At the HSE level, NaMgP in P-6m2 shows a computed minimum direct band gap of 1.590 eV.
According to HSE, LiScAlBiO6 in R3, #146 (+3% strain along [1-100], no Poisson relaxation) has a computed minimum direct band gap of 2.663 eV.
According to DD-RSH-CAM, ordered In0.5Al0.25Ga0.25S0.5Te0.25Se0.25 in Pm, #6 has a computed electronic band gap of 1.8 eV.
According to HSE, ZnNi2AuN in P4/mmm, #123 has a heat of formation of 0.0 eV atom⁻¹.
At the GGA-PBEsol level, Y2B3C in Imm2, #44 shows a density of electronic states g(E) within roughly 0.2 eV on either side of the Fermi level of 0.232 states/eV per atom.
At the r2SCAN+rVV10 level, MgTl2SnS4 in I-42m shows a V/N of 25 Å^3/atom.
According to GGA-PBEsol, Cu2ZnSnS4 in I-4 (+2.4% biaxial strain in the (001) plane) has a strain energy per atom of 5.752 meV/atom and an average of the two in-plane principal stresses (tension taken as positive) of 1.940 GPa.
According to EAM (force field), Ti2ZrAl5 in I4/mmm has a Hill shear modulus of 12.80 GPa, a Hill Young's modulus EH of 36.34 GPa, a stiffness matrix element C11 of 90.77 GPa, a stiffness matrix element C12 of 83.08 GPa, a stiffness matrix element C13 of 65.22 GPa and a stiffness matrix element C33 of 78.42 GPa.
At the HISS level, Al3BN2P2 in P-4m2, #115 shows a computed electronic band gap of 1.5 eV.
At the PET-OMat-S (machine-learned potential) level, Cu2ScAlCl8 in C2 shows a Hill shear modulus of 4.93 GPa, a Hill Young's modulus EH of 11.48 GPa, a frequency of the highest optical mode at Γ in the computed cell of 468.8 cm^-1, a CuScCl4–CuAlCl4 mixing energy (I-4 endmembers as reference) of 0.373 meV/atom, a ν_VRH of 0.164 and a polycrystalline longitudinal sound velocity of 2.283 km/s.
According to TM, FeMn4 in I4/m (remark: not the ground state; doubtful) has a heat of formation of 0.1 eV atom⁻¹.
At the B3LYP level, BiSb3SeTe5 in R3m, #160 shows a computed minimum direct band gap of 0.805 eV.
According to PET-OMAD-S (machine-learned potential), Zr2VC3 in P-3m1, #164 has a V/N of 11 Å^3/atom.
According to MACE-MPA-0 (machine-learned potential), Mg2Nb2Ti in I4/mmm has a V/N of 19 Å^3/atom.
At the MACE-MPA-0 (machine-learned potential) level, Cs2KRbCa4Sb4 in I4mm (-1.5% uniaxial strain along [100]) shows a V/N of 41 Å^3/atom.
According to WC, NaCa2AsO in P4/mmm, #123 has a V/N of 19 Å^3/atom.